crystal & case & method & min. E$_g$^dir (G0W0, r2SCAN start) [eV] & difference between the direct and fundamental band gaps (G0W0 from r2SCAN) [eV] & lab value \\
\hline
ZnSe & start: r²SCAN & G0W0@r²SCAN & 2.84 & 0.00 & band gap 2.7 eV (bulk) \\